Calculated properties

According to DFT-LDA, Cd replacing Pb (Cd_Pb) (3-fold site) in tetragonal Pb₃O₄ (site fraction 1/12) has a theoretical maximum gap around the Fermi energy of 1.494 eV and a theoretical HOMO-LUMO energy gap ΔE_HL of 1.494 eV. In the lab, undoped Pb3O4 (red lead, P42/mbc) shows a band gap of 2.14 eV.

According to HSE06 hybrid DFT, a neutral vacant O site (Va_O) (2-fold site) in KSbO3-type KBiO₃ (periodic cell with 60 atoms) has a theoretical maximum gap around the Fermi energy of 1.484 eV and a theoretical HOMO-LUMO energy gap ΔE_HL of 0.402 eV. In experiments on undoped KBiO3 (phase not stated), the band gap is 2.04 eV.

At the HSE06 hybrid DFT level, Re replacing As (Re_As) in Ag₃AsS₄ (space group Pmn2₁) (site fraction 1/4) shows a theoretical maximum gap around the Fermi energy of 1.048 eV, a theoretical HOMO-LUMO energy gap ΔE_HL of 1.048 eV and a total spin magnetic moment of the cell of 2 Bohr magnetons.

At the DD-r2SCANH level, SnSi6Ge7 (space group Cm) shows a theoretical maximum gap around the Fermi energy of 0.871 eV and a theoretical HOMO-LUMO energy gap ΔE_HL of 0.871 eV.

At the HSE06 hybrid DFT level, a neutral vacant Se site (Va_Se) (site 1 of 2) in InBiSe₂ (space group R3m) (periodic cell with 28 atoms) shows a theoretical maximum gap around the Fermi energy of 0.323 eV and a theoretical HOMO-LUMO energy gap ΔE_HL of 0.323 eV.

According to HSE06 hybrid DFT, a neutral vacant N site (Va_N) (site 7 of 7) in Sc₄In₂AlN₇ (space group Cm) (periodic cell with 42 atoms) has a theoretical maximum gap around the Fermi energy of 1.710 eV and a theoretical HOMO-LUMO energy gap ΔE_HL of 0.000 eV.

According to M05, GaAlAs₂ (space group Pm) has a theoretical maximum gap around the Fermi energy of 2.880 eV and a theoretical HOMO-LUMO energy gap ΔE_HL of 2.880 eV.

According to vdW-DF-C09, MgMnCo₃O₈ (space group C2) has a theoretical maximum gap around the Fermi energy of 0.497 eV and a theoretical HOMO-LUMO energy gap ΔE_HL of 0.000 eV.

According to DD-r2SCANH, LaY₃Sc₄O₁₂ (space group Pm) has a theoretical maximum gap around the Fermi energy of 7.062 eV and a theoretical HOMO-LUMO energy gap ΔE_HL of 7.062 eV.

According to HSE06 hybrid DFT, Zn replacing Ga (Zn_Ga) (site 1 of 2) in InGa₂Al₃Sb₆ (space group Pm) (site fraction 1/8) has a theoretical maximum gap around the Fermi energy of 1.261 eV and a theoretical HOMO-LUMO energy gap ΔE_HL of 0.000 eV.

According to WC, Ge₉Si (space group I4̄) has a theoretical maximum gap around the Fermi energy of 0.219 eV and a theoretical HOMO-LUMO energy gap ΔE_HL of 0.219 eV.

At the GW (G₀W₀@r2SCAN) level, SrPbHf2O6 (space group Amm2) shows a theoretical maximum gap around the Fermi energy of 4.742 eV and a theoretical HOMO-LUMO energy gap ΔE_HL of 4.742 eV.